DFT (PBEsol) run on SnSi2 (space group I4/mmm), (110) surface, 11.8 Å film (remark: doubtful: the k-mesh, or the interpolation on it, may be too coarse) finished: electronic DOS in a window of about ±0.2 eV centered on the Fermi energy = 0.421 states/eV per atom
DFT (PBE) run on InCuO2 (space group No. 156) finished: electronic DOS in a window of about ±0.2 eV centered on the Fermi energy = 0.445 states/eV per atom, Fermi velocity averaged over the Fermi surface = 1.822 10⁵ m/s
DFT (r2SCAN) run on CoPt (space group P2/m), (001) surface, 12.9 Å film finished: electronic DOS in a window of about ±0.2 eV centered on the Fermi energy = 0.876 states/eV per atom, DOS spin polarization near E_F = -64.33 %, highest spin magnetic moment among all atomic sites = 2.095 Bohr magnetons
DFT (r2SCAN) run on ordered Zr0.5Ti0.5Si (space group No. 31) finished: electronic DOS in a window of about ±0.2 eV centered on the Fermi energy = 0.276 states/eV per atom